rhombohedral B6Sb (R-3m)
functional: r2SCAN
computed least direct gap with spin-orbit coupling: 2.64 eV

monoclinic RbCa2NpBr8 (P2/m)
functional: r2SCAN+U
mean Bader basin volume (Rb): 27.7 Å³
mean Bader basin volume (Ca): 14.6 Å³
mean Bader basin volume (Np): 22.5 Å³
mean Bader basin volume (Br): 43.5 Å³

orthorhombic YMg5Ni (Cmcm)
functional: r2SCAN
mean Bader charge (Y): 1.39 e
mean Bader charge (Mg): 0.49 e
mean Bader charge (Ni): -3.82 e

rhombohedral Rh(SH)S (R3m)
functional: r2SCAN+rVV10
electron effective mass: 0.52 electron masses

monoclinic LiEuBO3 (C2/m)
functional: r2SCAN
mean Bader basin volume (Li): 3.2 Å³
mean Bader basin volume (Eu): 16.9 Å³
mean Bader basin volume (B): 1.6 Å³
mean Bader basin volume (O): 14.5 Å³

cubic FeRuRhSn (F-43m)
functional: r2SCAN
electrons per atom (filled shells, Fe 3d): 6.4
band centre from the Fermi level (filled shells, Fe 3d): -4.15 eV
electrons per atom (filled shells, Ru 4d): 7.6
band centre from the Fermi level (filled shells, Ru 4d): -2.80 eV
electrons per atom (filled shells, Rh 4d): 8.5
band centre from the Fermi level (filled shells, Rh 4d): -3.32 eV

orthorhombic NiIrO4 (Cmmm)
functional: HSE06
hole mass in the heaviest direction: 1.7 m_e
hole density of states mass: 1.2 m_e
effective density of valence states at 300 K: 3.4e+19 per cm³

triclinic C24H20Cd2Cl2N12O2 (P-1)
functional: r2SCAN+rVV10
shear modulus: 6.2 GPa
Young's modulus: 15.7 GPa
Poisson ratio: 0.27
density: 1.91 g/cm³
hydrostatic bulk modulus: 9.6 GPa
universal anisotropy index: 2.4

monoclinic Cu8Ga3 (C2/m)
functional: r2SCAN
nearest neighbours (Cu–Ga): 2.55 Å

Ac4Co3FeO12 (P-1)
functional: r2SCAN+U
electrons per atom (filled shells, Co 3d): 7.0
band centre from the valence band top (filled shells, Co 3d): -3.37 eV
electrons per atom (filled shells, Fe 3d): 5.6
band centre from the valence band top (filled shells, Fe 3d): -6.33 eV
electrons per atom (filled shells, Ac 6d): 1.0
band centre from the valence band top (filled shells, Ac 6d): -3.48 eV

Gd2Si2O7 (Pnma)
functional: HSE06
computed least direct gap: 6.87 eV

orthorhombic ScNbP (Pnma)
functional: r2SCAN
mean Bader charge (Sc): 1.47 e
mean Bader charge (Nb): 0.35 e
mean Bader charge (P): -1.82 e